Simulation summary

[LAK on r2SCAN geometries] low-density a-InGaZnO4 (ρ = 5.24 g/cm³), Ga atom (bonded to 4 O; 3.91 Å from the defect) at interstitial H (charge +1; as a hydroxyl; nearest metals In at 2.6 Å, Zn at 2.7 Å, Zn at 2.7 Å, Zn at 2.7 Å and Ga at 3.3 Å) (remark: such values missed their lab check; a learned potential made the glass): quadrupole coupling C_Q of ⁷¹Ga = 13.7 MHz
[r2SCAN+rVV10//rev-vdW-DF2] adsorbed CH3NHCHCH2 on Rh(111) (remark: the same calculation in rev-vdW-DF2 missed its lab check on binding energies; the slab's lower magnetic state isn't used): harmonic free energy of adsorption at 10 Pa (200 °C) = -0.90 eV, harmonic free energy of adsorption at 10 Pa (300 °C) = -0.62 eV, harmonic free energy of adsorption at 10 Pa (400 °C) = -0.34 eV
[PBEsol ΔSCF on r2SCAN+rVV10 geometries] amorphous Al2O3 with a surface OH density of 7.2 nm⁻², C atom (bonded to 3 F and C; one of 2 alike) of intact adsorbed hexafluoroacetylacetone (enol), surface concentration Γ = 0.90 nm⁻² (remark: its lab check passed, but had no case like this; one small patch, and a learned potential made the glass; the surface is metastable, as it has a lower form; less sure, as electrons probably drifted into a level that the hole pulls down): core-level C 1s binding energy (from the vacuum level of the adsorbate-free surface, calibrated to one measured line) = 297.66 eV
[r2SCAN+rVV10] a free-standing (100) film of 6 cation layers cut from antipolar orthorhombic (Pbca) HfO2, indexed on a 10.0 × 5.2 × 5.0 Å cell, 1×2 cell, bare (remark: not checked against measurements): surface stress along the cell's 5.04 Å edge (positive if tensile) = -2.48 N/m, surface stress perpendicular to the cell's 5.04 Å edge (positive if tensile) = 1.46 N/m, magnitude of the shear surface stress along the cell's 5.04 Å edge = 0.00 N/m
[ωB97M-V//ωB97X-D3(BJ)] the gas-phase dissociation SiCl3(NCO)⁻ → SiCl3⁻ + NCO (remark: not checked against measurements): dissociation energy at 0 K = 2.74 eV
[r2SCAN on r2SCAN+rVV10 geometries] hydroxylated hexagonal La2O3(0001), with 10.0 OH per nm², surface O atom (bonded to H and 3 La, and to Hf of the adsorbate; donating an H bond to N; 0.1 Å below the adsorbate-free surface's top heavy atom) beside the adsorbed product of the step O-H* + Hf(NMe2)4 → O-Hf(NMe2)3* + HNMe2, coverage 0.83 per nm² (remark: one of several forms of this termination; the surface is metastable, as it has a lower form; the product may have lower forms; a little less sure, as it converged slowly): Bader charge of O (with the core hole, counting its charge) = -0.87 e
[ωB97M-V//ωB97X-D3(BJ)] gaseous Ni(PH3), name: (phosphine)nickel: ground-state spin multiplicity = 1
[transition-state theory on optB88-vdW//r2SCAN+rVV10] clean tungsten (110) surface, reaction MoCp2H2 → MoH(C5H5)2* + H* (MoCp2H2 = bis(cyclopentadienyl)dihydridomolybdenum) at a full inhibitor layer of butanethiol (bound by BuSH → C4H9* + S* + ½ H2; 2.7 per nm²), less one molecule per cell,, 1.48 nm² supercell, gas pressure 10 Pa (remark: not checked against measurements; assumes that the H is carried off; its electronic state is in doubt; the inhibitors move aside, over an unknown barrier; with estimated vibrations): log10 of the net rate per site in s⁻¹, ignoring competing reactions (150 °C) = 4.2, log10 of the net rate per site in s⁻¹, ignoring competing reactions (250 °C) = 4.2, log10 of the net rate per site in s⁻¹, ignoring competing reactions (350 °C) = 4.1